Simulation summary

We ran r2SCAN+U on VInSbO<sub>6</sub> in C2/c, No. 15 and found that its gap slope with pressure is -6.1 meV/GPa, its calculated gap slope with log volume is 1.02 eV, its calculated least direct gap slope with log volume is 1.34 eV, its log moment slope with log volume is 0.36 and its hydrostatic bulk modulus is 167 GPa. We ran r2SCAN+rVV10 on ZnHgTe<sub>2</sub> in Pmn2<sub>1</sub>, No. 31 and found that its gap slope with pressure is 71.9 meV/GPa, its calculated gap slope with log volume is -3.38 eV, its calculated least direct gap slope with log volume is -3.38 eV and its hydrostatic bulk modulus is 47.1 GPa. When FeGa2Se3S in P1 is calculated with r2SCAN meta-GGA, the gap slope with pressure is -12.6 meV/GPa, the calculated gap slope with log volume is 0.54 eV, the calculated least direct gap slope with log volume is 0.45 eV, the log moment slope with log volume is 0.08 and the hydrostatic bulk modulus is 42.9 GPa. We ran r2SCAN+rVV10 on C<sub>6</sub>H<sub>18</sub>FeHgN<sub>4</sub>S<sub>5</sub>Sb<sub>2</sub> in P-1, No. 2 and found that its gap slope with pressure is -1.8 meV/GPa, its calculated gap slope with log volume is 0.03 eV, its calculated least direct gap slope with log volume is 0.01 eV, its log moment slope with log volume is 0.01 and its hydrostatic bulk modulus is 18.3 GPa.